Computed values

At the RPBE//r2SCAN+rVV10 level, the etch step Cl(g) → Cl (on its neighbour Si), with none of the surface's bonds parted (the first reaction of Cl• near the Si-Si back bond of (*Si)2(*SiCl)SiCl; doped with As; As in place of a subsurface Si, two bonds from the site) on Si(100)-(2×1) slab fully Cl-capped at the dimers, one Cl per dimer atom (1.18 nm² surface cell) (remark: not checked against measurements; the product is barely a minimum; without the halogen atom's spin-orbit coupling) shows a reaction energy from the separated reactants to the product of -1.97 eV.